DFT results

[mBEEF] Mg3N2 (magnesium nitride) (space group Ia-3), Mo_Mg, sublattice concentration 1/24: net spin magnetisation per cell = 4 Bohr magnetons, max. atomic spin moment m_s = 2.442 Bohr magnetons
[r2SCAN+SOC] Ni1 Rh8 (space group I4/mmm), (001) slab, 3.8-Å-thick slab (remark: doubtful: it includes the strain energy of another functional's geometry): surface formation energy = 2.59 J m⁻²
[BEEF-vdW] Fr1 Ga1 P1 (space group Immm), neutral V_Fr, 30-site supercell, all Δμ = 0 relative to the elemental phases (remark: doubtful: it includes the strain energy of another functional's geometry): E_form = 1.25 eV
[DFT-PBEsol] Al3 In2 Pd1 Y3 (space group P-62m): softest optical mode frequency at q = 0 (negative if unstable) = 99.85 cm⁻¹